Computed values

## tetragonal PtAuZn (I4mm, No. 107)
LDA results
heat of formation: -0.30 eV/atom

## Si3C (R-3m)
r2SCAN results
volume: 14.8 Å3/atom

## orthorhombic MgVO<sub>3</sub> (Cmcm, No. 63), +1.6% biaxial strain in the (100) plane, other dimensions held
PBEsol results
remark: without LO-TO splitting
highest phonon wavenumber at q = 0 (without LO–TO splitting): 951 cm^-1

## rhombohedral AuGaS<sub>2</sub> (R-3m, No. 166)
PBEsol results
low-frequency dielectric constant: 14.3